Computed values

## Mg2Cu4SiGeS6Se2 (Cm)
OFR2 results
me*: 0.23 m₀

## HfZr2SiO8 (Immm)
DFT-PBEsol results
me*: 0.82 m₀

## Mg3Be2Se2Te3 (R3m, #160), biaxial ε∥ = +2%, (0001) plane
r²SCAN+rVV10 results
me*: 0.26 m₀

## CaGeSe2 (Fd-3m, #227)
vdW-DF3-opt2 results
me*: 0.26 m₀

## Zn4BeMgS6 (Cm, #8), under uniaxial strain of +2% in the [100] direction
GLLB-SC results
me*: 0.26 m₀

## Mg8SSe7 (P3m1), -4.5% biaxial strain in the (0001) plane
vdW-DF-C09 results
me*: 0.20 m₀

## orthorhombic germanium monosulfide (Pnma, #62), under +5.4% shear between [100] and [010]
MS2 results
remark: doubtful
me*: 0.38 m₀

## AlMg2SbN4 (Pmn2_1, #31), under uniaxial strain of -0.75% in the [001] direction
DFT-r2SCAN results
me*: 0.25 m₀

## HfCu2BeTe4 (I-4, #82)
HLE16 results
me*: 0.82 m₀

## C6H2F4O2 (P21/c)
MS1 results
me*: 0.62 m₀

## SnCa3O5 (I4/mcm, #140)
rev-vdW-DF2 results
me*: 0.38 m₀

## hexagonal cadmium telluride
DFT-r2SCAN results
me*: 0.09 m₀
measured: CdTe (zincblende, F-43m): electron mass 0.1 m_e

## CoHgC4N4Se4 (I-4, #82), biaxial ε∥ = +0.8%, (001) plane
HISS results
me*: 5.66 m₀

## C4H4TlI3N2 (P-1)
r²SCAN+D3(BJ) results
remark: doubtful
me*: 1.94 m₀

## Na3Rb2Br5 (C2/m, #12), under uniaxial strain of +1% in the [001] direction
DFT-r2SCAN results
remark: doubtful: differences from other cells or methods may come from unequal k-meshes, smearings or other settings
me*: 0.37 m₀

## ZnBa3Se4 (R-3c, #167)
DFT-HSE06 results
me*: 0.82 m₀

## Na2ScInCl6 (R3), R3 order with 50% unlike pairs
DFT-PBEsol results
remark: doubtful
me*: 5.72 m₀

## RhSrBaH5 (Imm2, #44), under uniaxial strain of +1.2% in the [100] direction
DFT-HSE06 results
me*: 0.63 m₀

## Sc2MgSiSe6 (R-3, #148)
DFT (LDA) results
remark: doubtful
me*: 0.18 m₀

## BiInSe3 (R3m)
r²SCAN+D3(BJ) results
remark: doubtful
me*: 0.19 m₀

## GaAl6Sb4As3 (R3m)
DFT-r2SCAN results
me*: 0.12 m₀

## BaGe2O5 (barium digermanate) (C2/m, #12)
DFT-r2SCAN results
me*: 0.36 m₀

## BaNiF6 (barium hexafluoronickelate(IV)) (R-3m, #166), biaxial ε∥ = +1.5%, (0001) plane
DFT (LDA) results
remark: doubtful
me*: 1.82 m₀

## Al8P7As (Fmm2, #42)
DFT-PBEsol results
me*: 0.31 m₀